DFT results

InLa2NaSe4 (space group P2/m, no. 10) by r²SCAN+rVV10 → average QTAIM charge of Na 0.88 e, average QTAIM charge of La 1.83 e, average QTAIM charge of In 0.59 e, average QTAIM charge of Se -1.28 e
Ti4SnBi (space group C2/m) by DFT-r2SCAN → average QTAIM charge of Ti 0.62 e, average QTAIM charge of Sn -1.27 e, average QTAIM charge of Bi -1.20 e
ZnLa2Ca (space group P4/mmm, no. 123) by DFT-r2SCAN → average QTAIM charge of Ca 0.98 e, average QTAIM charge of La 0.29 e, average QTAIM charge of Zn -1.57 e
orthorhombic NdCoO3 (space group Pnma) by r²SCAN+U → average QTAIM charge of Nd 2.21 e, average QTAIM charge of Co 1.51 e, average QTAIM charge of O -1.24 e
Cu4Pd5Ti (space group P4/mmm, no. 123) by DFT-r2SCAN → average QTAIM charge of Ti 1.55 e, average QTAIM charge of Pd -0.47 e, average QTAIM charge of Cu 0.20 e
Cd2SeS (space group P3m1, no. 156) by r²SCAN+rVV10 → average QTAIM charge of Cd 0.88 e, average QTAIM charge of Se -0.82 e, average QTAIM charge of S -0.94 e
NbRb2Cl5F (space group I4mm, no. 107) by r²SCAN+rVV10 → average QTAIM charge of Rb 0.88 e, average QTAIM charge of Nb 2.31 e, average QTAIM charge of Cl -0.68 e, average QTAIM charge of F -0.68 e
Au2RhLa (space group I4/mmm, no. 139) by DFT-r2SCAN → average QTAIM charge of La 1.48 e, average QTAIM charge of Rh -0.54 e, average QTAIM charge of Au -0.47 e
Ba5Re3O18N (space group P63cm, no. 185) by DFT-r2SCAN → average QTAIM charge of Ba 1.68 e, average QTAIM charge of Re 2.98 e, average QTAIM charge of N 0.86 e, average QTAIM charge of O -1.01 e
Ag2MgLa (space group Fm-3m, no. 225) by DFT-r2SCAN → average QTAIM charge of La 1.39 e, average QTAIM charge of Mg 1.32 e, average QTAIM charge of Ag -1.36 e
Ce6B2C3Br3 (space group P2/m, no. 10) by DFT-r2SCAN → average QTAIM charge of Ce 1.50 e, average QTAIM charge of B -0.03 e, average QTAIM charge of C -2.17 e, average QTAIM charge of Br -0.81 e
angelellite (Fe4O11As2) (space group P-1, no. 2) by r²SCAN+U → average QTAIM charge of Fe 1.96 e, average QTAIM charge of As 2.85 e, average QTAIM charge of O -1.23 e
Cu2C2N3H2Br2 (space group C2/c, no. 15) by DFT-r2SCAN → average QTAIM charge of Cu 0.80 e, average QTAIM charge of C 1.09 e, average QTAIM charge of N -0.99 e, average QTAIM charge of H 0.14 e, average QTAIM charge of Br -0.54 e
Pa2In2S5 (space group Cmce, no. 64) by r²SCAN+rVV10 → average QTAIM charge of In 0.71 e, average QTAIM charge of Pa 2.13 e, average QTAIM charge of S -1.13 e
ZrCoIrIn (space group F-43m) by DFT-r2SCAN → average QTAIM charge of Zr 1.65 e, average QTAIM charge of Co -0.27 e, average QTAIM charge of Ir -1.76 e, average QTAIM charge of In 0.38 e
PdFeSr2O6 (space group R-3, no. 148) by r²SCAN+U → average QTAIM charge of Sr 1.63 e, average QTAIM charge of Fe 1.94 e, average QTAIM charge of Pd 1.56 e, average QTAIM charge of O -1.13 e
AlPt2CaGe (space group P4/nmm, no. 129) by DFT-r2SCAN → average QTAIM charge of Ca 1.45 e, average QTAIM charge of Pt -1.81 e, average QTAIM charge of Al 1.92 e, average QTAIM charge of Ge 0.25 e
Sr2Ag(BO3)2 (space group C2/m) by DFT-r2SCAN → average QTAIM charge of Ag 0.95 e, average QTAIM charge of Sr 1.66 e, average QTAIM charge of B 2.39 e, average QTAIM charge of O -1.51 e
Al6Cu3Rh (space group Pnnm, no. 58) by DFT-r2SCAN → average QTAIM charge of Rh -4.09 e, average QTAIM charge of Cu -1.32 e, average QTAIM charge of Al 1.34 e
CrMgRbCl6 (space group P312, no. 149) by r²SCAN+U+rVV10 → average QTAIM charge of Rb 0.89 e, average QTAIM charge of Mg 1.74 e, average QTAIM charge of Cr 1.68 e, average QTAIM charge of Cl -0.72 e
Sn7Ga4Ba3 (space group C2/m, no. 12) by DFT-r2SCAN → average QTAIM charge of Ba 1.23 e, average QTAIM charge of Ga -0.27 e, average QTAIM charge of Sn -0.37 e
Hf3Ni7P4 (space group C2/m) by DFT-r2SCAN → average QTAIM charge of Hf 1.78 e, average QTAIM charge of Ni -0.18 e, average QTAIM charge of P -1.02 e
silver carbonate (Ag2CO3) (space group C2/c, no. 15) by r²SCAN+rVV10 → average QTAIM charge of Ag 0.67 e, average QTAIM charge of C 2.35 e, average QTAIM charge of O -1.23 e
Hf2MgC (space group P63/mmc, no. 194) by DFT-r2SCAN → average QTAIM charge of Mg 1.11 e, average QTAIM charge of Hf 0.62 e, average QTAIM charge of C -2.34 e
Cu5Mg (space group C2/m, no. 12) by DFT-r2SCAN → average QTAIM charge of Mg 1.58 e, average QTAIM charge of Cu -0.32 e
cesium tetraiodozincate (Cs2ZnI4) (space group Pnma, no. 62) by r²SCAN+rVV10 → average QTAIM charge of Cs 0.84 e, average QTAIM charge of Zn 0.80 e, average QTAIM charge of I -0.62 e
Y5Pd4Al (space group P4/mmm) by DFT-r2SCAN → average QTAIM charge of Y 1.60 e, average QTAIM charge of Pd -1.66 e, average QTAIM charge of Al -1.35 e
NbCs3Cl7 (space group P4/mbm, no. 127) by r²SCAN+rVV10 → average QTAIM charge of Cs 0.88 e, average QTAIM charge of Nb 2.21 e, average QTAIM charge of Cl -0.69 e
Zn5Ag5La2 (space group Pmmm, no. 47) by DFT-r2SCAN → average QTAIM charge of La 1.48 e, average QTAIM charge of Ag -0.53 e, average QTAIM charge of Zn -0.06 e
Bi4Ag4Ca3 (space group Immm, no. 71) by r²SCAN+rVV10 → average QTAIM charge of Ca 1.41 e, average QTAIM charge of Ag -0.27 e, average QTAIM charge of Bi -0.78 e
AlInAu3 (space group P21/m, no. 11) by DFT-r2SCAN → average QTAIM charge of Au -0.92 e, average QTAIM charge of In 0.79 e, average QTAIM charge of Al 1.98 e
Ba2AsN2 (space group C2/m, no. 12) by r²SCAN+rVV10 → average QTAIM charge of Ba 1.35 e, average QTAIM charge of As -1.78 e, average QTAIM charge of N -0.46 e